Compound  Symmetry  System  Theory  Remark  Result
hydrogenated amorphous silicon carbonitride (SiCN:H) with 39% H (modelled as Si36N22C28H54)  -  reaction Si-H + NH3 → Si-NH2 + H2 of one molecule with one Si-H bond, at one 1.49 Å bond picked as typical, with the attacked Si bonded to 2 H and 2 C, and the leaving H to 1 Si, with the molecule beside it, before it reacts  r2SCAN+rVV10  the glass is a bond-switching model  distance from the attacked Si to the leaving H 1.50 Å; distance from the attacked Si to the molecule's N 4.94 Å; distance from the molecule's N to the transferred H 1.02 Å; distance from the leaving H to the transferred H 4.40 Å
gaseous SiF(NH2)  -  name: amidofluorosilicon  ωB97M-V//ωB97X-D3(BJ)  -  ground-state spin multiplicity 1
zinc- and silicon-codoped wurtzite Al0.75Sc0.25N, with 2.08% and 2.08% of cation sites occupied, respectively  -  zero stress, one Al34Sc12SiZnN48 special quasirandom structure (SQS)  DFT (LDA)  the same calculation in HSE06 missed its lab check  calculated band gap (counting any defect levels) 3.21 eV
surface reaction CH2CC_ads → CHCC_ads + H_ads on single-crystal Mo(321)  -  -  rev-vdW-DF2  this method missed its lab check  activation barrier from the adsorbed reactant 0.49 eV
gaseous RuCpH  -  name: (cyclopentadienyl)hydridoruthenium  B2GP-PLYP-D3(BJ)//ωB97X-D3(BJ)  not checked against measurements; spin-contaminated  vertical electron affinity 0.39 eV
amorphous In-Zn-O with In:Zn = 5:1  -  O vacancy (charge +1; the missing O was bonded to 3 In; nearest metals In at 1.8 Å, In at 2.0 Å, In at 2.2 Å, In at 3.6 Å and In at 3.6 Å)  DFT (r2SCAN)  not checked against measurements; a learned potential made the glass; this form is never the stable one in HSE06  standard deviation of the whole ESR pattern from In, Ga and H hyperfine splittings 263.1 mT; standard deviation of the whole ESR pattern from In, Ga and H hyperfine splittings (without the nucleus that adds most) 21.8 mT; participation ratio of the spin (as a share of a cell of about 170 atoms) 0.060
a-Al2O3 with a surface OH coverage of 7.2 per nm²  -  reaction [C6H4N3]* + MoCl5 → Cl* + [C6H4N3]MoCl4 at a full inhibitor layer of benzotriazole (bound by benzotriazole + OH* → C6H4N3* + H2O; 3.6 per nm²), less one molecule per cell,, at a gas pressure of 10 Pa, in a 1.11 nm² simulation cell  transition-state theory on r2SCAN+rVV10  not checked against measurements; from a constrained structure, not a true saddle; one patch of a glass that a learned potential made; the slab has a lower form; the true top may be higher; with estimated vibrations  log10 of the net rate per site in s⁻¹, ignoring competing reactions (250 °C) -2.9; log10 of the net rate per site in s⁻¹, ignoring competing reactions (400 °C) -2.5; log10 of the net rate per site in s⁻¹, ignoring competing reactions (550 °C) -2.3
amorphous form of Ga2O3  -  O atom (bonded to 3 Ga; 3.63 Å from the defect) at interstitial H (charge +1; as a hydroxyl; nearest metals Ga at 2.3 Å, Ga at 2.4 Å, Ga at 2.4 Å, Ga at 2.8 Å and Ga at 3.0 Å)  DFT (r2SCAN)  not checked against measurements; a learned potential made the glass; without the cell's charged background, about 0.2 eV higher per unit of positive charge; with the core hole its sign may differ  initial-state O 1s binding-energy shift (relative to its element's mean in the defect-free film) -0.27 eV; initial-state O 1s binding-energy shift (relative to the same atom without the defect) 0.09 eV
amorphous form of In2O3  -  O atom (bonded to 4 In at 2.08 to 2.52 Å), no defects, quench #2  LAK on r2SCAN geometries  such values missed their lab check; a learned potential made the glass  quadrupole coupling C_Q of ¹⁷O -3.31 MHz
OH-terminated amorphous SiO2 (4.1 OH nm⁻²)  -  band of the antisymmetric Si-O stretch of O bonded to two Si (one mode per cell) at the reacting site after the step O-H* + Si(nPr)(OMe)3 → O-Si(nPr)(OMe)2* + MeOH, simulation cell of 1.5 nm²  DFT-PBEsol  such values missed their lab check in r2SCAN+rVV10; one small patch, and a learned potential made the glass; the product may have lower forms  harmonic wavenumber 1118 cm-1
4H-SiC(0001), with one H on each top Si atom, after adsorbing 1.0 HF per nm²  -  cell area 0.98 nm²  HSE06//r2SCAN+rVV10  a rebuilt layer, which a real surface needn't reach; on the hexagonally stacked one of this polytype's two terraces; r2SCAN+rVV10 missed its lab check on level shifts  shift of the vacuum level from the unmodified surface (against the potential deep in the slab) 0.12 eV
beta-Si3N4  P63/m  interstitial H next to interstitial O, net spin 1 μB at charge 0 and 0 μB at charge -1, in a metastable form at charge -1  DFT (r2SCAN)  one charge is never the lowest (negative U); from an extrapolated curve; such barriers missed their lab check, and real ones can be far lower  Marcus capture barrier (electron capture at charge 0) 1.87 eV; classical capture barrier from the configuration-coordinate curves (hole capture at charge -1) 0.02 eV; Marcus capture barrier (hole capture at charge -1) 0.03 eV
AlMeCl2 adsorbed on bare NiSi(010), in the setting Pnma, whose b is the shortest axis  -  molecular adsorbate, areal density 0.89 nm⁻²  r2SCAN+rVV10  the thin slab distorts; the surface is metastable, as it has a lower form; at best metastable, as a reacted form is lower in r2SCAN+rVV10  net Bader charge on the adsorbate -0.06 e; work function change on adsorption -0.08 eV
gaseous [MgI2]2  -  -  PBE0-D3(BJ)  -  dipole moment 0.01 D; HOMO energy -7.48 eV; calculated HOMO-LUMO gap 5.71 eV; zero-point energy 11.1 kJ/mol; standard entropy at 298 K 469 J/(mol K); harmonic wavenumber of the strongest infrared band 379 cm-1
bilayer van der Waals heterostructure of SnSe2 on HfSe2 in the antiparallel AbC AcB configuration  -  stacking listed bottom to top, anions in uppercase, layers strained to a common in-plane lattice constant  optB86b-vdW  not checked against measurements  electrostatic potential step (vacuum above minus below) 33.6 mV; interlayer shear mode of rigid layers 14.2 cm-1; interlayer breathing mode of rigid layers 27.4 cm-1
wurtzite-type AlN(0001) capacitor with O-terminated RuO2(100) electrodes at zero bias  -  8 cation planes thick, rutile RuO2 strained to fit the film, single domain, at the interface that the polarization points away from  r2SCAN+rVV10  not checked against measurements; an electrode reconstructed; an interface reacted  areal density of contacts from the film's N to the electrode's Ru 14.4 per nm²; shortest length of contacts from the film's N to the electrode's Ru 1.72 Å; mean length of contacts from the film's N to the electrode's Ru 2.01 Å; areal density of contacts from the film's Al to the electrode's O 15.6 per nm²; shortest length of contacts from the film's Al to the electrode's O 1.78 Å; mean length of contacts from the film's Al to the electrode's O 1.83 Å